{"compound": "amorphous In-Ga-Zn oxide (In:Ga:Zn = 3:2:1)", "system": "O atom (neighbours Ga at 1.87 Å (which has 4 O), Zn at 1.95 Å (4 O), In at 2.07 Å (4 O); 3.2 Å from the defect) at an O vacancy (charge +2; the missing O was bonded to 1 In and 2 Ga; nearest metals In at 1.9 Å, Ga at 2.2 Å, Ga at 2.7 Å, Ga at 3.4 Å and Ga at 3.5 Å), 1 eV broadening, energy scale calibrated to ZnO's measured peak", "method": "r2SCAN with a full core hole", "remark": "such values missed their lab check; a learned potential made the glass; includes a lasting rearrangement of the glass", "O K-edge XANES onset energy at σ = 0.25 Mb [eV]": 532.35, "normalized first moment of the O K-edge XAS spectrum over 528–548 eV [eV]": 538.43, "O K-edge XAS peak position (1st of 2 peaks) [eV]": 534.2, "energy of the 2nd of 2 maxima in the oxygen K-edge X-ray absorption spectrum [eV]": 544.7}